DFT results

GGA-PBEsol run on ordered Hf0.5Zr1.5Pd in P4mm, No. 99, Pt atom occupying a Pd lattice site (Pt_Pd) (next to 8 Zr), 1 out of 8 finished: near-Fermi-level density of states (DOS, window half-width ≈ 0.4 eV) = 0.682 states/eV per atom
r²SCAN run on PdPtAs4 in P21/c finished: near-Fermi-level density of states (DOS, window half-width ≈ 0.4 eV) = 0.124 states/eV per atom